First-principles data

compound & space group & functional & result \\
\hline
ZnAlV$_{6}$ & #200 & AM05 & N(E) within ~0.2 eV of E$_{F}$ 1.883 states/eV per atom \\
CaSr$_{2}$ & #166 & AM05 & N(E) within ~0.2 eV of E$_{F}$ 1.446 states/eV per atom; average electron speed at the Fermi level 2.574 10⁵ m/s \\